{"formula": "Li2S", "sg": "P6_3/mmc, no. 194", "case": "(11-20)-oriented surface, 7.8 Å film", "xc": "r²SCAN", "mean nearest-neighbour (NN) spacing [Å]": 2.296, "vertical distance between the film's topmost and bottommost nuclei [Å]": 5.665, "minimum distance between any two atoms [Å]": 2.210}
{"formula": "HfTi2O", "sg": "Cmmm", "case": "(100) surface, 9.2 Å film", "xc": "r²SCAN", "mean nearest-neighbour (NN) spacing [Å]": 2.124, "vertical distance between the film's topmost and bottommost nuclei [Å]": 7.237, "minimum distance between any two atoms [Å]": 2.060}
{"formula": "BaNiSn", "sg": "P213", "case": "(110) surface, 9.7 Å film", "xc": "r²SCAN", "mean nearest-neighbour (NN) spacing [Å]": 2.646, "vertical distance between the film's topmost and bottommost nuclei [Å]": 8.847, "minimum distance between any two atoms [Å]": 2.436}
{"formula": "PuOF", "sg": "P4/nmm, no. 129", "case": "(100)-oriented surface, 5.9 Å film", "xc": "PBEsol", "mean nearest-neighbour (NN) spacing [Å]": 2.309, "vertical distance between the film's topmost and bottommost nuclei [Å]": 3.770, "minimum distance between any two atoms [Å]": 2.194}
{"formula": "PdCu4", "sg": "C2/m", "case": "(010) surface, 3.7 Å film", "xc": "r²SCAN", "mean nearest-neighbour (NN) spacing [Å]": 2.478, "vertical distance between the film's topmost and bottommost nuclei [Å]": 1.933, "minimum distance between any two atoms [Å]": 2.460}
{"formula": "Cu7Zn2", "sg": "P-62m, no. 189", "case": "(10-10)-oriented surface, 6.0 Å film", "xc": "r²SCAN", "mean nearest-neighbour (NN) spacing [Å]": 2.454, "vertical distance between the film's topmost and bottommost nuclei [Å]": 4.245, "minimum distance between any two atoms [Å]": 2.418}
{"formula": "SrMgZn2Ge2", "case": "(11-20)-oriented film, about 9 Å thick (on the ordered crystal's own axes), with Cd for the outermost Zn", "xc": "PBEsol", "mean nearest-neighbour (NN) spacing [Å]": 2.673, "thickness between the outermost atoms [Å]": 6.823, "shortest interatomic distance between a substituted site and the remainder of the film [Å]": 2.631}
{"formula": "Mg4Ir2GeSi", "sg": "P-6m2, no. 187", "case": "(11-20)-oriented surface, 8.4 Å film", "xc": "r²SCAN", "mean nearest-neighbour (NN) spacing [Å]": 2.566, "vertical distance between the film's topmost and bottommost nuclei [Å]": 6.665, "minimum distance between any two atoms [Å]": 2.280}
{"formula": "Zr5FePt2", "sg": "Pbam, no. 55", "case": "(100)-oriented surface, 7.2 Å film", "xc": "r²SCAN", "mean nearest-neighbour (NN) spacing [Å]": 2.507, "vertical distance between the film's topmost and bottommost nuclei [Å]": 5.903, "minimum distance between any two atoms [Å]": 2.258}
{"formula": "BaMgS2", "sg": "Pmmn, no. 59", "case": "(100)-oriented surface, 12.5 Å film", "xc": "HSE06", "mean nearest-neighbour (NN) spacing [Å]": 2.621, "vertical distance between the film's topmost and bottommost nuclei [Å]": 11.01, "minimum distance between any two atoms [Å]": 2.411}
{"formula": "MoVC2", "sg": "P-3m1, no. 164", "case": "(10-10)-oriented surface, 12.4 Å film", "xc": "r²SCAN", "mean nearest-neighbour (NN) spacing [Å]": 2.087, "vertical distance between the film's topmost and bottommost nuclei [Å]": 11.19, "minimum distance between any two atoms [Å]": 1.984}
{"formula": "SrAg2Zn", "sg": "R-3m, no. 166", "case": "(11-20)-oriented surface, 4.5 Å film", "xc": "r²SCAN", "mean nearest-neighbour (NN) spacing [Å]": 2.798, "vertical distance between the film's topmost and bottommost nuclei [Å]": 2.413, "minimum distance between any two atoms [Å]": 2.654}